Computed values

## Cu<sub>3</sub>AuS<sub>2</sub> in #155, +3% uniaxial deformation along [0001]
DFT (r2SCAN) results
harmonic average of the effective mass of holes over crystal directions: 1.670 m₀
energy difference ΔE with respect to the unstrained lattice: 2.141 meV per atom
uniaxial stress (tension positive): 1.200 GPa

## Heusler Co<sub>2</sub>MnGa
SCAN results
density of states N(E) averaged over approximately E<sub>F</sub> ± 0.2 eV: 0.620 states/eV per atom
average band velocity magnitude at E<sub>F</sub>: 2.350 10⁵ m/s
near-E<sub>F</sub> spin polarization: 27.01 %
highest spin moment of any atom: 2.839 μB
experiment: ordered moment = 3 μB (L21, for Mn)